Within SevenNet-l3i5 (machine-learned potential), CaSnSe2 (space group R-3m) (+0.75% biaxial strain parallel to (11-20)) is found to have an elastic strain energy of 0.746 meV/atom and a ⟨σ∥⟩ (tension positive) of 0.565 GPa.